DFT results

| compound | space group | theory | V/N [Å3/atom] |
|---|---|---|---|
| MgSc2S3 | No. 62 | r²SCAN | 17.7 |